Computed values

hexagonal Ba3Sr2InAl5 (P-6m2) / r2SCAN / states at the Fermi level: 0.60 per eV per atom
cubic Ba2BiRhO6 (Fm-3m) / r2SCAN / states at the Fermi level: 0.55 per eV per atom
orthorhombic Hf4IrGa3 (Pmm2) / r2SCAN / states at the Fermi level: 0.47 per eV per atom
rhombohedral Y4MgRu2Ag (R-3m) / r2SCAN / states at the Fermi level: 0.64 per eV per atom
orthorhombic InGa2 (Imma) / r2SCAN / states at the Fermi level: 0.41 per eV per atom
rhombohedral La3MgFe8 (R3m) / r2SCAN / states at the Fermi level: 0.75 per eV per atom
tetragonal BaLaMn2O5 (P4/mmm) / r2SCAN+U / states at the Fermi level: 0.083 per eV per atom
orthorhombic GeS (Amm2) / r2SCAN+rVV10 / states at the Fermi level: 0.051 per eV per atom
orthorhombic Zr2Be2Cd (Cmmm) / r2SCAN / states at the Fermi level: 0.49 per eV per atom
orthorhombic Ba3Si4 (Immm) / r2SCAN / states at the Fermi level: 0.54 per eV per atom
ZnAs (Cm) / r2SCAN / states at the Fermi level: 0.091 per eV per atom
tetragonal Ho2InGe2 (P4/mbm) / r2SCAN / states at the Fermi level: 0.44 per eV per atom
orthorhombic Co5Ir3 (Cmmm) / r2SCAN / states at the Fermi level: 0.82 per eV per atom
monoclinic Mg8PtGe2 (C2/m) / r2SCAN / states at the Fermi level: 0.20 per eV per atom
orthorhombic PdPtCuGa (Pmmm) / r2SCAN / states at the Fermi level: 0.17 per eV per atom
orthorhombic Sc6Rh5Ag (Immm) / r2SCAN / states at the Fermi level: 0.50 per eV per atom
orthorhombic ZrNbAl2 (Pnma) / r2SCAN / states at the Fermi level: 0.45 per eV per atom
monoclinic Sc6SnAs2Te3 (C2/m) / r2SCAN / states at the Fermi level: 0.44 per eV per atom
tetragonal ordered Cu3Ge0.25Si0.75 (P4/mmm) / r2SCAN / states at the Fermi level: 0.26 per eV per atom
tetragonal LaYBiO2 (I4mm) / r2SCAN / states at the Fermi level: 0.14 per eV per atom
tetragonal Mn2Au6Ga (P42/mnm) / r2SCAN / states at the Fermi level: 0.32 per eV per atom
triclinic Mg3ZnGa (P1) / r2SCAN / states at the Fermi level: 0.34 per eV per atom
monoclinic Ba8MgZn2 (C2/m) / r2SCAN / states at the Fermi level: 0.90 per eV per atom
Mg6PtAu12 (R-3) / r2SCAN / states at the Fermi level: 0.27 per eV per atom